DFT results

IrH(CO)₄* dissociation to Ir(CO)₄* + H* on NH/Ir(111) with 5.8 NH species/nm², lateral cell area: 1.03 nm² by rev-vdW-DF2 (remark: the layer rearranges into a higher form than its reference, and a lower one may exist) -> Ir-H distance in the transition state (breaking bond) 2.54 Å, magnitude of the transition state's imaginary frequency (rigid slab) 335 cm-1, net Bader charge on the adsorbate in the transition state -0.46 e, zero-point correction to the forward barrier -0.05 eV